1. NH3* → NH2* + H* on Ir(111) already carrying 13.6 × 10¹⁴ F adatoms/cm², A = 1.03 nm²: harmonic transition-state theory on optB88-vdW//rev-vdW-DF2 (remark: the same calculation in rev-vdW-DF2 missed its lab check on clean surfaces' barriers) decadic logarithm of the forward rate coefficient in s⁻¹ at 200 °C -8.6, decadic logarithm of the forward rate coefficient in s⁻¹ at 300 °C -4.8, decadic logarithm of the forward rate coefficient in s⁻¹ at 400 °C -2.0, log10(k_rev/s⁻¹) at 300 °C, per site at unit coverages 6.9